First-principles data

According to DFT-PBEsol, a (100)-oriented surface of PtCaGe (space group Imm2) (10.8 Å slab) has a surface energy γ of 1.18 J m⁻².

At the DFT-PBEsol level, GdCoSi3 (space group I4mm) shows a mean atomic volume of 15.4 Å3/atom.

According to PET-OMAD-S (machine-learned potential), V4ZnGeC2 (space group P-6m2) has a frequency of the lowest Γ-point optical mode (negative values denote imaginary frequencies) of 98.84 cm-1.

At the WC level, a (001)-oriented surface of Gd2S3-type Y₂O₃ (19.2 Å slab) shows an E_vac − E_CBM of 1.17 eV. Experimentally, Y2O3 (Ia-3) has an electron affinity of 1.84 eV.